{"formula": "[Ce(H2PO4)2(H2O)6]⁺(aq)", "case": "square antiprismatic, doublet, ligand bound by 2 phosphoryl O, protonated at phosphoryl O ×4; ligand, in any protonation state: phosphate", "xc": "ωB97M-V/SMD//B3LYP-D4 with 12 explicit outer waters", "net intrinsic atomic orbital charge of the outer-sphere water molecules [e]": 0.28}
{"formula": "water-solvated [TeO(C2H5NO2)(OH)2(H2O)] complex", "case": "square pyramidal, singlet, ligand bound by 1 carboxyl O, protonated at amine N; ligand, in any protonation state: glycinate", "xc": "ωB97M-V/SMD//B3LYP-D4 with 12 explicit outer waters", "net intrinsic atomic orbital charge of the outer-sphere water molecules [e]": -0.14}
{"formula": "water-solvated [Sb(C2H4NO2)2(OH)(H2O)] complex", "case": "pentagonal pyramidal, singlet, ligand bound by 2 amine N and 2 carboxyl O; ligand, in any protonation state: glycinate", "xc": "ωB97M-V/SMD//B3LYP-D4 with 12 explicit outer waters", "net intrinsic atomic orbital charge of the outer-sphere water molecules [e]": -0.17}
{"formula": "water-solvated [CrO3(C2H5NO2)] complex", "case": "tetrahedral, singlet, ligand bound by 1 carboxyl O, protonated at amine N; ligand, in any protonation state: glycinate", "xc": "ωB97M-V/SMD//B3LYP-D4 with 12 explicit outer waters", "net intrinsic atomic orbital charge of the outer-sphere water molecules [e]": 0.03}
{"formula": "[La(C6H4O2)2(H2O)5]⁻(aq)", "case": "capped square antiprismatic, singlet, ligand bound by 4 phenolic O; ligand, in any protonation state: catecholate", "xc": "ωB97M-V/SMD//B3LYP-D4 with 12 explicit outer waters", "net intrinsic atomic orbital charge of the outer-sphere water molecules [e]": -0.38}
{"formula": "water-solvated [Cr(C6H4O2)(OH)(H2O)3] complex", "case": "octahedral, quartet, ligand bound by 2 phenolic O; ligand, in any protonation state: catecholate", "xc": "ωB97M-V/SMD//B3LYP-D4 with 12 explicit outer waters", "net intrinsic atomic orbital charge of the outer-sphere water molecules [e]": 0.02}
{"formula": "aqueous [Y(C3H2O4)(OH)(H2O)4]", "case": "pentagonal bipyramidal, singlet, ligand bound by 2 carboxyl O; ligand, in any protonation state: malonate", "xc": "ωB97M-V/SMD//B3LYP-D4 with 12 explicit outer waters", "net intrinsic atomic orbital charge of the outer-sphere water molecules [e]": 0.13}
{"formula": "[MoO3(HPO4)]²⁻(aq)", "case": "tetrahedral, singlet, ligand bound by 1 phosphoryl O, protonated at phosphoryl O; ligand, in any protonation state: phosphate", "xc": "ωB97M-V/SMD//B3LYP-D4 with 12 explicit outer waters", "net intrinsic atomic orbital charge of the outer-sphere water molecules [e]": -0.45}
{"formula": "[Fe(C4H5O6)(H2O)4]⁺(aq)", "case": "octahedral, quintet, ligand bound by 1 alcohol OH and 1 carboxyl O, protonated at alcohol O, carboxyl O and coordinated alcohol O; ligand, in any protonation state: L-tartrate", "xc": "ωB97M-V/SMD//B3LYP-D4 with 12 explicit outer waters", "net intrinsic atomic orbital charge of the outer-sphere water molecules [e]": 0.46}